First-principles data

1. CaPd3Si6Sr2 (space group C2/m): r2SCAN mean distance between the palladium site and the 6 closest atoms 2.474 Å